Simulation summary

A Ga atom (neighbours O at 1.83, 1.83, 1.86 and 1.95 Å; nearest metal Ga at 2.75 Å; 3.12 Å from the defect) at an O vacancy (charge +2; the missing O was bonded to 3 Ga; nearest metals Ga at 2.2 Å, Ga at 2.6 Å, Ga at 2.9 Å, Ga at 3.1 Å and Ga at 3.1 Å) in amorphous In-Ga-O with In:Ga = 1:5 was studied in LAK ΔSCF on r2SCAN geometries (remark: not checked against measurements; a learned potential made the glass; without the cell's charged background, about 0.2 eV higher per unit of positive charge), where its ΔBE(Ga 2p) relative to the Ga mean in the defect-free film equals 1.08 eV.
Within HSE06 ΔSCF on r2SCAN geometries, a metal with a share of the trapped electrons at interstitial H (charge -1; with two electrons trapped on metals) in amorphous Ga-Zn-O with Ga:Zn = 5:1 (remark: not checked against measurements; a learned potential made the glass; without the cell's charged background, about 0.2 eV higher per unit of positive charge; some sites may ionize in a larger cell; some sites aren't minima in HSE06; most sites include a lasting rearrangement of the glass) is found to have an average Ga 2p binding energy shift for 57 sites occupied by Ga, with respect to the Ga average in the defect-free film of -0.55 eV, a lowest Ga 2p binding energy shift among 57 Ga sites with respect to the Ga average in the defect-free film of -1.31 eV, a Ga 2p binding energy minus its mean over Ga atoms in the defect-free film, highest of 57 sites where the atom in question is Ga of 0.05 eV, a ΔEB(Ga 2p) relative to the Ga average in the defect-free film (mean of the 49 sites coordinated to 3 O) of -0.55 eV and a ΔEB(Ga 2p) relative to the Ga average in the defect-free film (mean of the 8 sites coordinated to 4 O) of -0.59 eV.
A Ga atom (with a share of the trapped electrons; neighbours O at 1.87, 1.88 and 1.90 Å; nearest metal In at 2.51 Å; 2.92 Å from the defect) at an O vacancy holding one H (charge -1; as H on metal; the missing O was bonded to 3 Ga; nearest metals Ga at 1.6 Å, Ga at 2.1 Å, Ga at 2.9 Å, In at 3.1 Å and In at 3.4 Å) in amorphous In-Ga-O with In:Ga = 1:2 was studied in HSE06 ΔSCF on r2SCAN geometries (remark: not checked against measurements; a learned potential made the glass; metals trap two of the electrons, and in HSE06 such forms are almost never as stable as charge +1; includes a lasting rearrangement of the glass; without the cell's charged background, about 0.2 eV higher per unit of positive charge), where its ΔBE(Ga 2p) relative to the Ga mean in the defect-free film equals -0.07 eV.